Simulation summary

Crystal & Symmetry & Method & Current-weighted average electron MFP ⟨ℓ⟩ at 300 K [nm] & net majority-spin polarisation of the electric current [%] \\
\hline
Co3Pt5 & P4/mmm, no. 123 & DFT (PBEsol) & 30 & 77 \\
Fe7Al & I4/mmm & DFT (PBEsol) & 3.3 & 7 \\